Calculated properties

## amorphous In-Ga-Zn-O (In:Ga:Zn = 2:1:1), Ga atom (neighbours O at 1.83, 1.87 and 1.95 Å; H at 1.53 Å; nearest metal Zn at 2.78 Å; 1.53 Å from the defect) at an O vacancy with one H 3.1 Å away (charge -1; as H on metal; the missing O was bonded to 1 Ga and 2 Zn; the metals nearest to the vacant site are Zn at 1.6 Å, Ga at 1.6 Å, Zn at 2.2 Å, Zn at 2.6 Å and In at 3.3 Å)
LAK on r2SCAN geometries results
remark: such values missed their lab check; a learned potential made the glass; the structure isn't a minimum in HSE06; it may ionize in a larger cell; metals trap two of the electrons, and in HSE06 such forms are almost never as stable as charge +1; the sign means little, as η is near 1
⁷¹Ga quadrupolar coupling constant C_Q: 27.9 MHz
EFG asymmetry parameter η: 0.97

## unmodified cobalt (0001), ordered monolayer of the carboxylic acid C8H8O2 (R-COOH → RCOO* + ½ H2, R = benzyl)
BEEF-vdW on rev-vdW-DF2 geometries results
remark: not checked against measurements; a small difference, which magnifies errors
reaction energy per additional molecule as coverage goes from 3.17 to 3.81 nm⁻² (negative if favourable): -1.0 eV
reaction energy per additional molecule as coverage goes from 3.81 to 4.76 nm⁻² (negative if favourable): -0.3 eV

## bixbyite yttrium oxide, N incorporated on the O sublattice complexed with Al incorporated on the Y sublattice, lowest-energy structure taken separately for each charge
DFT-HSE06 results
remark: the supercell may bias an open shell's anisotropy; not checked against measurements
(0/-1) charge transition level above the VBM at -1.5% hydrostatic volume change: 2.797 eV
(0/-1) charge transition level above the VBM at +1.5% hydrostatic volume change: 2.788 eV
ε(0/-1) − E_VBM at -2% (001) biaxial strain, lowest-energy orientation: 2.813 eV
ε(0/-1) − E_VBM at +2% (001) biaxial strain, lowest-energy orientation: 2.714 eV
CTL (0/-1) from the valence band edge at -1% strain, [110] uniaxial loading, most favourable orientation: 2.809 eV
CTL (0/-1) from the valence band edge at +1% strain, [110] uniaxial loading, most favourable orientation: 2.772 eV

## thermal ALD of W on W(110) using WOCl4 and (CH3)2NNH2, doses: 10 Pa for 2 s then 100 Pa for 10 s, with 5 s purges
a mean-field microkinetic model on optB88-vdW//rev-vdW-DF2 (worse than guessing on published processes) results
remark: this model missed its lab check; no growth of W, with solid WCl2 favoured; that may be false, as this functional puts deposition too far uphill
net W gain per ALD cycle at a substrate temperature of 300 °C: 0.00 atoms/nm²

## amorphous-phase As2Se3, reaction Se-Se + HCl → Se-Cl + H-Se of one molecule with one Se-Se bond, at one 2.36 Å bond picked for a low transition state, with the attacked Se bonded to 1 Se and 1 As, and the leaving Se to 1 Se and 1 As at an angle of 99° to the bond, at the transition state
r2SCAN+rVV10 results
remark: a learned potential made the glass; other bonds change too; the highest of 2 saddles; a higher saddle may lie on the way
d(Se_attacked–Se_leaving): 2.86 Å
Se···Cl separation of the attacked centre and the guest molecule's Cl: 4.07 Å
distance between the attacking molecule's chlorine and the transferring hydrogen: 2.81 Å
distance between the leaving Se and the transferred H: 1.48 Å

## alpha-alumina, Zn incorporated on the Al sublattice complexed with Ca incorporated on the Al sublattice, lowest-energy structure taken separately for each charge
DFT-r2SCAN results
remark: the pair may not be bound; not checked against measurements
relaxation volume of the defect with charge -2, electron chemical potential at the VBM: 19.5 Å³
relaxation volume at charge -2, Fermi level at the bottom of the conduction band: 3.6 Å³
change in formation energy per unit tensile biaxial strain in the (001) plane for charge state -2 with the Fermi level at the valence band maximum: -710 meV/%
dE_f/dε for uniaxial stress ∥ [100] (ε > 0 in tension, q = -2, EF = E_VBM, min. over orientations): -267 meV/%
max ∂E_form/∂ε for [100] uniaxial stress, tension positive, maximum taken over orientations, charge state q = -2, εF = VBM: -231 meV/%

## Al2O3 on (0001) Al0.25Ga0.75N, Al atom (bonded to 3 N at 1.90 to 1.99 Å and 1 Ga at 2.72 Å; 1.8 Å from the defect's centre; 3.7 Å into the Al0.25Ga0.75N from the interface at the Ga face (0001) of Al0.25Ga0.75N) at an N vacancy (charge -1; 4.0 Å into the Al0.25Ga0.75N from the interface at the Ga face (0001) of Al0.25Ga0.75N) in a stack
PBEsol ΔSCF on HSE06 geometries results
remark: atoms' shifts narrowly missed their lab check; one small model of the interface; the glass has partly ordered; the frozen core made Al's shifts 12% off in test molecules
ΔEB(Al 2p) with respect to the mean EB inside the Al0.25Ga0.75N without the defect: -0.41 eV
Al 2p binding energy shift due to initial-state effects, relative to the line averaged over the Al0.25Ga0.75N interior before the defect is introduced: 0.12 eV
ΔEB(Al 2p), final-state component, referred to the average line inside the Al0.25Ga0.75N in the defect-free structure: -0.53 eV

## copper (Fm-3m), adsorbed Br* on the (100) facet, unreconstructed vicinal (9 -1 1) surface, steps along [011], terrace width 11.4 Å, one Br atom per 7.6 Å of step length
RPBE on rescaled PBEsol geometries results
remark: the same calculation in r2SCAN+rVV10 missed its lab check
energetic preference for the best step site over the best terrace site (positive for accumulation at steps): 0.17 eV
step energy change Δβ per unit length (Br moved from terrace to step): -22 meV/Å
log10 enrichment factor of the preferred step site over the preferred terrace site from dilute-limit Boltzmann statistics at 25 °C: 2.9
log10 enrichment factor of the preferred step site over the preferred terrace site from dilute-limit Boltzmann statistics at 200 °C: 1.9
log10 enrichment factor of the preferred step site over the preferred terrace site from dilute-limit Boltzmann statistics at 400 °C: 1.3